First-principles data

With r²SCAN, we obtain for the (110) surface of NbP [I41md] a workfunction of 3.88 eV.
With r²SCAN, we obtain for a (02-21) slab of CoNi3Si6P2 [No. 166] (without spin polarization) a workfunction of 4.82 eV.
Calculations on a (010) slab of CaTi4SiN3 [No. 63] with r²SCAN yield a workfunction of 2.60 eV.
With r²SCAN, we obtain for a (001) slab of NaCuS2 [No. 12] a workfunction of 3.76 eV.
With r²SCAN, we obtain for a (10-12) slab of Sr2La3Ge3 [No. 193] a workfunction of 2.95 eV.
Calculations on a (112) slab of TiRu4AlSi2 [No. 123] with r²SCAN yield a workfunction of 4.63 eV.
With r²SCAN, we obtain for a (11-20) slab of La6Rh5 [No. 163] a workfunction of 2.18 eV.
Calculations on a (01-11) slab of Ru2B [No. 164] with r²SCAN yield a workfunction of 5.17 eV.
With r²SCAN, we obtain for the (0001) surface of ThAl2Ge2 [P-3m1] a workfunction of 4.21 eV.
Calculations on a (001) slab of rock-salt niobium mononitride with r²SCAN yield a workfunction of 3.00 eV. When NbN (Fm-3m) is measured, the work function is 4.72 eV (MOCVD film, few at.% C and O).
With r²SCAN, we obtain for the (001) surface of TiMoSb [I4/mmm] a workfunction of 3.95 eV.
With r²SCAN, we obtain for a (10-10) slab of Ca6PtGa2 [No. 189] a workfunction of 2.90 eV.